Simulation summary

PBEsol gives the point defect P_{Be} in wurtzite BeO (net charge +1 e) (remark: from a small supercell, whose images affect the defect strongly) a nearest-neighbor P–O distance of 1.69 angstrom, an interatomic distance r(P–O) to the 2nd through 3rd closest O atoms of 1.69 angstrom and a 4th shortest P–O interatomic distance of 2.23 angstrom.